* freestanding (101)-oriented ZrO2 thin film 12 cation layers thick, cut from the ferroelectric orthorhombic Pca2_1 phase, polar c axis, F⁻ adsorption on the positive face and F-for-O substitution on the negative face, 1 of each per 37 Å² surface cell: one-shot HSE06 on r2SCAN+rVV10 orbitals and geometries (remark: not checked against measurements; rough, as the bare film leaves this phase) energy change from the bare film (per pair of charges put on the faces, taking up HF and giving off H2O, negative if favorable) -2.908 eV